Relaxed structures from a DFT study of As on Si's site next to interstitial H in SiC (P63mc)

They can include metastable forms and reference structures, such as a clean host or a free molecule. Learned potentials proposed many of the starting structures, and made any amorphous part.

A periodic cell (AsC80HSi79), relaxed in HSE06:
161
Lattice="-6.1558 10.6622 0 7.6948 -2.6655 -10.0772 -12.3116 -5.3311 0" pbc="T T T"
Si -6.17 -0.014 -10.074
Si -3.062 -0.015 -10.073
Si -7.726 2.652 -10.076
As -4.616 2.707 -10.057
Si -1.509 2.654 -10.074
Si 0.06 -5.337 -10.039
Si -3.137 5.327 -10.039
H -4.617 4.484 -9.415
C -6.157 -5.327 -8.19
C -3.087 -5.331 -8.188
C -7.696 -2.667 -8.19
C -4.617 -2.664 -8.189
C -1.542 -2.658 -8.188
C 1.539 -2.664 -8.188
C 4.621 -2.655 -8.187
C -9.232 0 -8.189
C -6.16 -0.006 -8.189
C -3.074 -0.003 -8.188
C 0 0.003 -8.188
C 3.077 0.002 -8.189
C -10.773 2.666 -8.188
C -7.696 2.667 -8.189
C -1.538 2.669 -8.186
C 1.54 2.667 -8.189
C 0.009 5.331 -8.186
C -6.201 5.362 -8.15
C -4.617 2.625 -8.128
C -3.033 5.363 -8.149
Si -4.621 -6.218 -7.56
Si -6.155 -3.553 -7.56
Si -3.077 -3.553 -7.559
Si -7.699 -0.894 -7.558
Si -4.616 -0.89 -7.557
Si -1.536 -0.89 -7.557
Si 1.539 -0.889 -7.559
Si 4.618 -0.884 -7.56
Si -9.237 1.776 -7.557
Si 0.004 1.778 -7.555
Si 3.077 1.777 -7.559
Si 1.541 4.444 -7.557
Si -4.617 4.472 -7.625
Si -0.001 7.109 -7.558
Si -0.009 -3.541 -7.545
Si -6.178 1.759 -7.539
Si -3.056 1.759 -7.536
Si -7.706 4.451 -7.549
Si -1.527 4.453 -7.545
Si -3.069 7.123 -7.546
C -7.695 -6.218 -5.663
C -9.234 -3.553 -5.665
C -6.155 -3.553 -5.664
C -3.077 -3.553 -5.664
C -10.771 -0.888 -5.662
C -7.694 -0.887 -5.665
C -4.616 -0.886 -5.665
C -1.54 -0.887 -5.662
C 1.536 -0.887 -5.665
C -12.313 1.777 -5.662
C -9.234 1.776 -5.662
C -6.159 1.779 -5.659
C -3.074 1.777 -5.653
C 0.001 1.778 -5.661
C -10.774 4.443 -5.664
C -7.697 4.439 -5.659
C -4.616 4.444 -5.685
C -1.534 4.44 -5.654
C -6.156 7.116 -5.653
C -3.08 7.116 -5.653
Si -6.156 -5.331 -5.045
Si -10.771 -2.664 -5.037
Si -7.695 -2.664 -5.043
Si -4.615 -2.663 -5.043
Si -1.539 -2.664 -5.035
Si -12.31 0 -5.036
Si -9.233 -0.001 -5.037
Si -6.156 0.003 -5.041
Si -3.078 -0.001 -5.033
Si -0.001 0.001 -5.039
Si 3.073 0 -5.048
Si -10.773 2.665 -5.042
Si -7.698 2.667 -5.035
Si -4.616 2.679 -5.045
Si -1.535 2.667 -5.031
Si -9.23 5.33 -5.046
Si -6.149 5.329 -5.049
Si -3.084 5.329 -5.048
Si -4.619 8 -5.034
Si -1.541 7.998 -5.04
C -9.242 -5.334 -3.162
C -7.694 -2.663 -3.156
C -4.617 -2.663 -3.156
C -6.156 0.008 -3.162
C -10.77 2.664 -3.151
C -4.616 2.668 -3.154
C -9.227 5.329 -3.161
C -6.154 5.331 -3.154
C -3.078 5.332 -3.153
C -10.771 -2.665 -3.148
C -12.309 0 -3.148
C -9.231 -0.002 -3.149
C -3.08 -0.001 -3.146
C -0.003 0 -3.15
C -13.851 2.665 -3.15
C -7.694 2.666 -3.148
C -1.538 2.665 -3.145
C -12.311 5.33 -3.147
C -7.698 7.998 -3.146
C -4.619 7.998 -3.146
Si -7.708 -4.442 -2.552
Si -10.76 6.221 -2.551
Si -10.777 -4.442 -2.523
Si -12.31 -1.778 -2.516
Si -9.23 -1.779 -2.508
Si -6.155 -1.763 -2.528
Si -3.082 -1.777 -2.506
Si -13.851 0.885 -2.523
Si -10.77 0.885 -2.519
Si -7.693 0.889 -2.519
Si -4.617 0.892 -2.521
Si -1.541 0.887 -2.516
Si -12.311 3.546 -2.535
Si -15.393 3.553 -2.522
Si -9.231 3.554 -2.522
Si -6.154 3.556 -2.521
Si -3.078 3.556 -2.521
Si -7.69 6.221 -2.524
Si -4.617 6.219 -2.522
Si -6.159 8.885 -2.516
C -6.155 -1.726 -0.657
C -13.906 6.213 -0.661
C -10.718 6.215 -0.66
C -10.78 -4.443 -0.626
C -12.309 -1.779 -0.623
C -9.217 -1.789 -0.617
C -13.849 0.885 -0.626
C -10.769 0.883 -0.624
C -7.697 0.895 -0.625
C -4.614 0.898 -0.625
C -1.543 0.887 -0.623
C -15.394 3.548 -0.625
C -12.311 3.526 -0.632
C -9.231 3.551 -0.625
C -6.155 3.555 -0.625
C -3.076 3.556 -0.625
C -7.689 6.221 -0.627
C -4.616 6.218 -0.625
C -9.251 8.875 -0.616
C -6.16 8.884 -0.622
Si -10.762 -2.663 0
Si -12.309 -0.004 -0.001
Si -9.226 -0.012 -0.001
Si -6.154 0.015 -0.005
Si -3.084 -0.008 0
Si -0.007 -0.001 0
Si -7.691 2.664 0
Si -4.614 2.668 -0.001
Si -1.538 2.664 -0.002
Si -6.152 5.331 -0.001
Si -3.078 5.329 -0.002
Si -7.707 8 0.001
Si -4.624 7.992 -0.001

A periodic cell (AsC80HSi79, charge +2), relaxed in HSE06:
161
Lattice="-6.1558 10.6622 0 7.6948 -2.6655 -10.0772 -12.3116 -5.3311 0" pbc="T T T"
Si 0.003 0 -10.076
Si -1.538 2.667 -10.075
Si -3.077 5.332 -10.075
Si 0 5.331 -10.074
C -6.152 -5.363 -8.198
C -3.073 -5.325 -8.191
C -1.522 -2.653 -8.206
C 1.541 -2.665 -8.188
C 4.619 -2.667 -8.189
C -7.724 -2.646 -8.204
C -4.59 -2.637 -8.214
C -9.239 0.001 -8.192
C -6.159 0.005 -8.192
C -3.074 0.004 -8.19
C 0.001 0.001 -8.186
C 3.078 0 -8.187
C -10.772 2.663 -8.191
C -7.697 2.667 -8.191
C -4.615 2.667 -8.19
C -1.538 2.668 -8.189
C 1.537 2.668 -8.189
C -6.153 5.332 -8.189
C -3.076 5.331 -8.189
C 0 5.332 -8.188
Si -4.592 -6.242 -7.559
Si 0.009 -3.557 -7.564
As -6.158 -3.548 -7.567
Si -3.036 -3.539 -7.635
Si -7.702 -0.857 -7.553
Si -1.535 -0.882 -7.563
Si 1.535 -0.891 -7.556
Si 4.595 -0.907 -7.551
Si -4.614 -0.847 -7.561
Si -9.232 1.776 -7.559
Si -6.154 1.786 -7.561
Si -3.075 1.786 -7.558
Si -0.004 1.778 -7.557
Si 3.049 1.767 -7.551
Si -7.684 4.439 -7.568
Si -4.612 4.443 -7.559
Si -1.538 4.444 -7.557
Si 1.534 4.444 -7.556
Si -3.079 7.105 -7.558
Si -0.002 7.104 -7.557
H -3.989 -4.247 -5.816
C -7.692 -6.218 -5.662
C -9.236 -3.557 -5.663
C -3.131 -3.547 -5.71
C -10.775 -0.892 -5.663
C -7.696 -0.886 -5.663
C -4.624 -0.853 -5.669
C -1.557 -0.913 -5.664
C 1.536 -0.892 -5.662
C -12.314 1.777 -5.663
C -9.233 1.775 -5.663
C -6.153 1.781 -5.666
C -3.075 1.78 -5.664
C -0.006 1.768 -5.663
C -10.756 4.444 -5.654
C -7.667 4.426 -5.668
C -4.61 4.442 -5.664
C -1.538 4.443 -5.663
C -6.172 7.099 -5.666
C -3.083 7.108 -5.664
C -6.149 -3.543 -5.625
Si -6.163 -5.357 -5.012
Si -1.512 -2.667 -5.013
Si -7.728 -2.649 -5.022
Si -4.651 -2.561 -4.991
Si -9.243 -0.002 -5.037
Si -6.169 0.019 -5.032
Si -3.073 0.016 -5.033
Si -0.002 -0.007 -5.037
Si 3.072 -0.003 -5.033
Si -10.776 2.644 -5.033
Si -7.687 2.644 -5.034
Si -4.612 2.667 -5.037
Si -1.538 2.668 -5.039
Si 1.529 2.663 -5.038
Si -9.171 5.193 -4.964
Si -6.135 5.324 -5.032
Si -3.074 5.33 -5.04
Si -0.002 5.328 -5.04
Si -4.618 7.996 -5.037
Si -1.543 7.991 -5.037
C -10.774 -2.668 -3.151
C -12.312 0 -3.15
C -0.004 -0.004 -3.151
C -13.852 2.667 -3.151
C -3.078 5.331 -3.15
C -4.621 7.995 -3.151
C -9.235 -5.332 -3.149
C -7.695 -2.666 -3.147
C -4.618 -2.658 -3.14
C -9.233 -0.001 -3.15
C -6.156 0.002 -3.149
C -3.079 0.001 -3.149
C -10.773 2.666 -3.148
C -7.694 2.664 -3.149
C -4.617 2.665 -3.15
C -1.539 2.665 -3.15
C -12.311 5.333 -3.144
C -9.226 5.327 -3.13
C -6.154 5.328 -3.148
C -7.707 7.986 -3.15
Si -10.776 -4.445 -2.521
Si -7.702 -4.444 -2.513
Si -12.313 -1.778 -2.528
Si -9.24 -1.777 -2.519
Si -6.166 -1.767 -2.506
Si -3.076 -1.767 -2.507
Si -13.853 0.89 -2.529
Si -10.773 0.886 -2.524
Si -7.695 0.888 -2.517
Si -4.617 0.892 -2.516
Si -1.539 0.889 -2.522
Si -12.314 3.549 -2.514
Si -9.232 3.536 -2.502
Si -15.393 3.553 -2.52
Si -6.153 3.551 -2.516
Si -3.078 3.554 -2.525
Si -10.777 6.22 -2.512
Si -7.681 6.215 -2.503
Si -4.615 6.219 -2.521
Si -6.154 8.885 -2.519
C -10.774 -4.444 -0.626
C -12.311 -1.776 -0.627
C -9.233 -1.777 -0.626
C -6.156 -1.776 -0.621
C -13.854 0.893 -0.63
C -10.768 0.893 -0.628
C -7.69 0.891 -0.627
C -4.616 0.889 -0.623
C -1.539 0.886 -0.624
C -15.392 3.555 -0.626
C -12.312 3.555 -0.623
C -9.232 3.554 -0.618
C -6.155 3.554 -0.622
C -3.078 3.554 -0.624
C -13.851 6.22 -0.624
C -10.771 6.221 -0.626
C -7.694 6.22 -0.619
C -4.621 6.221 -0.625
C -9.233 8.885 -0.622
C -6.16 8.883 -0.627
Si -10.769 -2.669 -0.015
Si -7.693 -2.667 -0.002
Si -12.311 0.008 -0.048
Si -9.224 0.003 -0.021
Si -6.154 0.001 0
Si -3.08 0 -0.001
Si 0.001 -0.003 -0.007
Si -13.854 2.672 -0.008
Si -10.773 2.67 -0.004
Si -4.62 2.664 -0.003
Si -1.539 2.661 -0.035
Si -15.39 5.331 -0.005
Si -12.312 5.333 -0.001
Si -6.157 5.329 0
Si -3.084 5.335 -0.036
Si -4.619 7.999 -0.005

A periodic cell (AsC80HSi79, charge +2), relaxed in HSE06:
161
Lattice="-6.1558 10.6622 0 7.6948 -2.6655 -10.0772 -12.3116 -5.3311 0" pbc="T T T"
C -6.165 -5.337 -8.2
C -3.089 -5.346 -8.193
C -7.708 -2.669 -8.203
C -4.635 -2.669 -8.193
C -1.564 -2.681 -8.162
C 1.531 -2.671 -8.202
C 4.609 -2.671 -8.202
C -9.242 -0.006 -8.201
C -6.167 -0.003 -8.206
C -3.087 -0.001 -8.203
C -0.007 -0.005 -8.201
C 3.07 -0.005 -8.201
C -10.781 2.655 -8.202
C -7.702 2.656 -8.206
C -4.622 2.662 -8.205
C -1.546 2.662 -8.204
C 1.53 2.661 -8.203
C -6.16 5.323 -8.203
C -3.083 5.326 -8.204
C -0.007 5.325 -8.204
Si -4.635 -6.238 -7.583
Si -6.181 -3.561 -7.583
Si -3.122 -3.58 -7.621
Si 0.003 -3.567 -7.598
Si -7.705 -0.892 -7.574
Si -4.63 -0.879 -7.589
Si -1.548 -0.88 -7.597
Si 1.534 -0.892 -7.574
Si 4.607 -0.895 -7.572
Si -9.241 1.768 -7.574
Si -6.161 1.773 -7.578
Si -3.083 1.78 -7.576
Si -0.006 1.777 -7.574
Si 3.067 1.772 -7.573
Si -7.692 4.425 -7.589
Si -4.616 4.435 -7.576
Si -1.544 4.439 -7.571
Si 1.532 4.437 -7.571
Si -3.081 7.102 -7.574
Si -0.009 7.1 -7.573
C -7.695 -6.221 -5.676
C -9.244 -3.559 -5.677
C -6.169 -3.555 -5.684
C -10.78 -0.892 -5.676
C -7.702 -0.89 -5.676
C 1.536 -0.892 -5.676
C -4.628 -0.849 -5.69
C -1.54 -0.849 -5.685
C -12.319 1.77 -5.678
C -9.238 1.771 -5.676
C -6.155 1.777 -5.681
C -3.078 1.781 -5.68
C -0.006 1.78 -5.678
C -10.779 4.431 -5.684
C -7.666 4.412 -5.69
C -4.612 4.44 -5.68
C -1.542 4.44 -5.677
C -6.121 7.086 -5.685
C -3.076 7.102 -5.679
C -3.079 -3.556 -5.644
Si -4.619 2.664 -5.05
Si -0.005 5.325 -5.05
Si -1.538 7.993 -5.051
Si -6.164 -5.337 -5.046
Si -7.724 -2.663 -5.049
Si -4.761 -2.552 -5.048
As -1.486 -2.636 -5.034
Si -9.245 -0.007 -5.05
Si -6.184 0.018 -5.047
Si -3.098 0.031 -5.039
Si 0.027 0.026 -5.042
Si 3.079 0 -5.05
Si -10.784 2.638 -5.049
Si -7.692 2.631 -5.047
Si -1.541 2.67 -5.049
Si 1.534 2.668 -5.05
Si -9.206 5.148 -5.048
Si -6.138 5.296 -5.039
Si -3.073 5.327 -5.049
Si -4.58 8.005 -5.042
H -3.48 -3.787 -4.628
C -9.24 -5.336 -3.163
C -10.781 -2.669 -3.161
C -7.705 -2.67 -3.162
C -4.63 -2.663 -3.177
C -12.319 -0.005 -3.161
C -9.243 -0.006 -3.16
C -6.165 -0.002 -3.16
C -3.085 0.001 -3.162
C -0.005 -0.003 -3.161
C -13.857 2.66 -3.164
C -10.781 2.657 -3.162
C -7.7 2.657 -3.16
C -4.622 2.662 -3.164
C -1.545 2.662 -3.162
C -12.32 5.325 -3.165
C -9.237 5.317 -3.177
C -6.158 5.323 -3.163
C -3.083 5.327 -3.163
C -4.621 7.992 -3.162
C -7.699 7.993 -3.124
Si -10.774 -4.442 -2.528
Si -7.706 -4.447 -2.53
Si -12.319 -1.78 -2.53
Si -9.246 -1.78 -2.529
Si -6.181 -1.774 -2.522
Si -3.106 -1.758 -2.516
Si -13.856 0.883 -2.531
Si -10.782 0.878 -2.529
Si -7.709 0.88 -2.523
Si -4.629 0.891 -2.526
Si -1.543 0.893 -2.526
Si -12.321 3.545 -2.531
Si -9.243 3.529 -2.522
Si -6.159 3.541 -2.526
Si -15.389 3.551 -2.529
Si -3.083 3.551 -2.529
Si -10.795 6.206 -2.528
Si -7.691 6.185 -2.516
Si -4.615 6.213 -2.527
Si -6.131 8.898 -2.508
C -10.78 -4.449 -0.634
C -12.32 -1.782 -0.633
C -9.243 -1.783 -0.63
C -6.163 -1.782 -0.636
C -13.859 0.884 -0.635
C -10.782 0.883 -0.63
C -7.708 0.88 -0.625
C -4.625 0.884 -0.636
C -1.546 0.883 -0.636
C -15.398 3.548 -0.639
C -12.32 3.55 -0.639
C -9.241 3.549 -0.636
C -6.163 3.548 -0.636
C -3.086 3.549 -0.636
C -13.858 6.214 -0.638
C -10.777 6.216 -0.643
C -7.703 6.214 -0.639
C -4.625 6.215 -0.637
C -9.241 8.88 -0.638
C -6.163 8.879 -0.632
Si -10.783 -2.674 -0.021
Si -7.702 -2.674 -0.019
Si -12.324 -0.005 -0.022
Si -9.249 -0.009 -0.011
Si -6.161 -0.004 -0.014
Si -3.085 0 -0.011
Si -0.008 -0.004 -0.012
Si -13.86 2.661 -0.018
Si -10.783 2.663 -0.019
Si -7.7 2.661 -0.014
Si -4.623 2.662 -0.012
Si -1.549 2.661 -0.015
Si -15.396 5.323 -0.018
Si -12.32 5.325 -0.017
Si -9.242 5.326 -0.012
Si -6.159 5.324 -0.011
Si -3.087 5.326 -0.016
Si -10.78 7.991 -0.012
Si -7.701 7.991 -0.01
Si -4.621 7.989 -0.01

A periodic cell (AsC80HSi79, charge +1, net moment 1 μB), relaxed in HSE06:
161
Lattice="-6.1558 10.6622 0 7.6948 -2.6655 -10.0772 -12.3116 -5.3311 0" pbc="T T T"
Si 0.005 -5.33 -10.072
Si -1.532 -2.665 -10.075
Si 1.542 -2.664 -10.073
Si -3.073 0.005 -10.075
Si 0.003 0.001 -10.073
Si -7.691 2.667 -10.074
Si -4.614 2.668 -10.072
Si -1.535 2.667 -10.073
Si 1.539 2.666 -10.076
Si -3.075 5.332 -10.072
Si 0.003 5.333 -10.073
C -6.166 -5.37 -8.213
C -3.052 -5.343 -8.206
C -1.534 -2.663 -8.185
C 1.543 -2.664 -8.184
C 4.619 -2.669 -8.186
C -7.725 -2.645 -8.201
C -4.585 -2.633 -8.212
C -9.235 0.003 -8.187
C -6.154 0.003 -8.184
C -3.071 0.004 -8.185
C 0.002 0.002 -8.184
C 3.078 0.002 -8.185
C -10.771 2.666 -8.186
C -7.691 2.664 -8.184
C -4.613 2.667 -8.184
C -1.536 2.668 -8.184
C 1.539 2.669 -8.186
C -6.148 5.333 -8.184
C -3.074 5.332 -8.184
C 0.003 5.333 -8.184
Si -4.591 -6.222 -7.553
As -6.148 -3.556 -7.559
Si -3.059 -3.57 -7.553
Si 0.006 -3.554 -7.553
Si -1.533 -0.887 -7.552
Si 1.536 -0.89 -7.553
Si -9.231 1.781 -7.553
Si -6.152 1.783 -7.552
Si -3.073 1.783 -7.553
Si -0.001 1.778 -7.553
Si -7.679 4.438 -7.554
Si -4.611 4.444 -7.553
Si -1.536 4.444 -7.553
Si 1.538 4.446 -7.553
Si -3.078 7.105 -7.553
Si 0.003 7.107 -7.553
Si -7.698 -0.86 -7.548
Si -4.608 -0.855 -7.549
Si 4.594 -0.908 -7.55
Si 3.053 1.77 -7.548
H -4.489 -4.512 -6.7
C -7.694 -6.219 -5.66
C -9.233 -3.553 -5.659
C -10.77 -0.887 -5.659
C -7.692 -0.885 -5.659
C -4.614 -0.885 -5.659
C -1.535 -0.886 -5.658
C 1.542 -0.887 -5.659
C -12.309 1.778 -5.659
C -9.229 1.778 -5.659
C -6.152 1.778 -5.658
C -3.075 1.779 -5.659
C 0.002 1.779 -5.659
C -7.687 4.442 -5.658
C -4.613 4.443 -5.659
C -1.536 4.444 -5.659
C -6.15 7.109 -5.658
C -3.075 7.109 -5.659
C -3.068 -3.553 -5.645
C -6.16 -3.548 -5.617
C -10.766 4.439 -5.645
Si -6.16 -5.357 -5.011
Si -9.235 -5.332 -5.031
Si -1.519 -2.656 -5.027
Si -7.72 -2.648 -5.017
Si -4.593 -2.645 -5.011
Si -12.31 -0.001 -5.036
Si -9.235 0.004 -5.034
Si -6.153 0.006 -5.03
Si -3.07 0.006 -5.033
Si 0.004 0.003 -5.035
Si -13.849 2.661 -5.034
Si -10.769 2.65 -5.028
Si -7.69 2.665 -5.032
Si -4.613 2.668 -5.035
Si -1.537 2.668 -5.037
Si 1.536 2.669 -5.034
Si -9.214 5.323 -5.012
Si -6.149 5.332 -5.034
Si -3.075 5.332 -5.037
Si -4.612 7.998 -5.035
C -9.23 -5.33 -3.146
C -10.769 -2.665 -3.147
C -7.692 -2.664 -3.141
C -4.614 -2.664 -3.137
C -12.308 0.002 -3.146
C -9.229 0.002 -3.147
C -6.153 0.001 -3.144
C -3.076 0 -3.146
C 0.003 0.001 -3.148
C -13.847 2.668 -3.146
C -10.769 2.667 -3.142
C -7.691 2.667 -3.145
C -4.615 2.666 -3.147
C -1.537 2.666 -3.147
C -12.31 5.333 -3.137
C -9.228 5.331 -3.135
C -6.153 5.332 -3.145
C -3.076 5.333 -3.148
C -7.69 7.998 -3.142
C -4.613 7.999 -3.146
Si -10.771 -4.443 -2.518
Si -7.696 -4.442 -2.509
Si -12.309 -1.776 -2.523
Si -9.233 -1.773 -2.514
Si -6.153 -1.772 -2.509
Si -3.071 -1.774 -2.51
Si -13.849 0.891 -2.524
Si -10.767 0.889 -2.518
Si -7.691 0.891 -2.514
Si -4.613 0.891 -2.515
Si -1.535 0.887 -2.521
Si -15.387 3.555 -2.515
Si -12.309 3.551 -2.51
Si -9.228 3.553 -2.509
Si -6.153 3.556 -2.515
Si -3.077 3.555 -2.524
Si -10.767 6.22 -2.508
Si -7.688 6.222 -2.51
Si -4.616 6.222 -2.52
Si -6.151 8.888 -2.514
C -10.769 -4.444 -0.625
C -12.307 -1.777 -0.624
C -9.228 -1.774 -0.623
C -6.152 -1.775 -0.618
C -13.849 0.892 -0.625
C -10.765 0.892 -0.622
C -7.691 0.89 -0.62
C -4.614 0.89 -0.62
C -1.536 0.885 -0.624
C -15.386 3.555 -0.62
C -12.308 3.555 -0.618
C -9.23 3.555 -0.617
C -6.153 3.556 -0.62
C -3.078 3.556 -0.625
C -13.848 6.221 -0.618
C -10.77 6.221 -0.618
C -7.692 6.222 -0.618
C -4.618 6.224 -0.622
C -9.23 8.886 -0.618
C -6.153 8.887 -0.62
Si -10.761 -2.669 -0.011
Si -12.304 0.007 -0.035
Si -3.077 -0.001 0.001
Si -16.927 2.67 0
Si -13.848 2.671 0
Si -4.618 2.665 -0.001
Si -1.539 2.66 -0.036
Si -18.462 5.331 0
Si -3.082 5.336 -0.03

A periodic cell (AsC80HSi79), relaxed in HSE06:
161
Lattice="-6.1558 10.6622 0 7.6948 -2.6655 -10.0772 -12.3116 -5.3311 0" pbc="T T T"
Si -6.152 -5.33 -10.076
Si -1.535 -2.663 -10.074
Si 4.623 -2.662 -10.073
Si -9.22 0.003 -10.066
Si -10.762 2.669 -10.069
Si -1.536 2.667 -10.075
Si 1.543 2.668 -10.075
Si -3.073 5.332 -10.074
Si 0.012 5.335 -10.075
C -3.075 -5.361 -8.237
C -6.156 -5.332 -8.186
C -7.706 -2.661 -8.196
C -1.536 -2.664 -8.167
C 1.545 -2.663 -8.19
C 4.621 -2.666 -8.186
C -4.643 -2.649 -8.239
C -9.228 -0.001 -8.181
C -6.155 0.001 -8.189
C -3.072 0.002 -8.189
C 0.005 0.003 -8.19
C 3.08 0.002 -8.189
C -10.772 2.657 -8.187
C -7.692 2.664 -8.189
C -4.614 2.666 -8.19
C -1.539 2.665 -8.187
C 1.538 2.668 -8.189
C -6.15 5.334 -8.189
C -3.075 5.331 -8.186
C 0.002 5.327 -8.188
Si -3.107 -3.57 -7.664
Si -4.619 -6.237 -7.557
Si 0.013 -3.554 -7.557
Si -6.174 -3.547 -7.561
Si -7.693 -0.889 -7.555
Si -4.615 -0.891 -7.572
Si -1.533 -0.879 -7.558
Si 1.544 -0.886 -7.557
Si 4.617 -0.889 -7.556
Si -9.231 1.776 -7.555
Si -6.154 1.777 -7.561
Si -3.077 1.777 -7.558
Si 0.002 1.781 -7.555
Si 3.073 1.78 -7.557
Si -7.695 4.445 -7.571
Si -4.614 4.442 -7.558
Si -1.537 4.44 -7.557
Si 1.542 4.444 -7.556
Si -3.071 7.109 -7.555
Si 0.002 7.101 -7.556
H -4.458 -4.351 -6.442
C -3.592 -3.851 -5.937
C -7.706 -6.228 -5.664
C -9.263 -3.552 -5.663
C -6.255 -3.546 -5.653
C -10.769 -0.883 -5.662
C -7.697 -0.887 -5.66
C -4.611 -0.893 -5.672
C 1.546 -0.883 -5.661
C -1.501 -0.815 -5.66
C -12.32 1.748 -5.663
C -9.23 1.774 -5.661
C -6.155 1.777 -5.665
C -3.081 1.775 -5.664
C 0.003 1.795 -5.661
C -10.814 4.353 -5.651
C -7.694 4.45 -5.672
C -4.615 4.441 -5.664
C -1.543 4.433 -5.663
C -6.07 7.105 -5.659
C -3.058 7.106 -5.661
Si -4.701 -2.665 -5.05
Si -9.274 5.258 -5.05
Si -9.232 -5.327 -5.04
Si -6.176 -5.344 -5.037
Si -7.744 -2.66 -5.031
As -1.533 -2.664 -4.982
Si -9.23 0.003 -5.039
Si -6.155 0 -5.042
Si -3.08 0.005 -5.036
Si 0.029 0.026 -5.028
Si -10.79 2.619 -5.032
Si -13.841 2.659 -5.041
Si -7.693 2.666 -5.043
Si -4.617 2.665 -5.04
Si -1.542 2.662 -5.039
Si 1.531 2.677 -5.038
Si -6.15 5.326 -5.037
Si -3.076 5.33 -5.041
Si -0.006 5.318 -5.039
Si -4.577 8.01 -5.027
C -9.224 -5.327 -3.151
C -4.599 -2.666 -3.163
C -6.15 0.002 -3.152
C -13.84 2.668 -3.153
C -7.689 2.669 -3.152
C -4.614 2.667 -3.151
C -1.538 2.665 -3.152
C -9.225 5.345 -3.163
C -6.151 5.337 -3.15
C -3.077 5.331 -3.154
C -10.768 -2.659 -3.148
C -7.697 -2.66 -3.142
C -12.31 -0.001 -3.15
C -9.229 0.003 -3.149
C -3.07 0 -3.149
C 0.015 0.011 -3.143
C -10.768 2.659 -3.143
C -12.309 5.331 -3.148
C -4.596 8.005 -3.141
C -7.631 8.032 -3.031
Si -10.761 -4.436 -2.521
Si -7.69 -4.438 -2.517
Si -12.312 -1.777 -2.522
Si -9.23 -1.77 -2.514
Si -6.15 -1.775 -2.523
Si -3.069 -1.768 -2.503
Si -13.851 0.892 -2.528
Si -10.768 0.886 -2.515
Si -7.691 0.891 -2.52
Si -4.612 0.891 -2.519
Si -1.53 0.891 -2.515
Si -15.372 3.559 -2.515
Si -12.304 3.553 -2.518
Si -9.228 3.557 -2.523
Si -6.151 3.557 -2.519
Si -3.074 3.556 -2.52
Si -10.768 6.221 -2.525
Si -7.683 6.221 -2.504
Si -4.609 6.226 -2.518
Si -6.107 8.911 -2.476
C -10.765 -4.449 -0.636
C -12.311 -1.778 -0.633
C -9.23 -1.773 -0.622
C -6.148 -1.775 -0.627
C -13.859 0.896 -0.641
C -10.77 0.888 -0.623
C -7.691 0.891 -0.622
C -4.611 0.891 -0.624
C -1.532 0.888 -0.621
C -15.379 3.557 -0.622
C -12.306 3.555 -0.623
C -9.229 3.557 -0.628
C -6.151 3.557 -0.625
C -3.075 3.556 -0.625
C -13.846 6.222 -0.622
C -10.767 6.222 -0.628
C -7.691 6.219 -0.616
C -4.617 6.225 -0.625
C -9.229 8.888 -0.615
C -6.131 8.895 -0.595
Si -10.771 -2.68 -0.024
Si -7.69 -2.663 -0.002
Si -12.326 0.007 -0.027
Si -6.149 0.002 -0.002
Si -13.846 2.666 -0.002
Si -10.768 2.666 -0.003
Si -7.689 2.67 -0.002
Si -4.612 2.668 0
Si -15.384 5.332 0
Si -12.307 5.333 -0.002
Si -3.08 5.335 -0.005
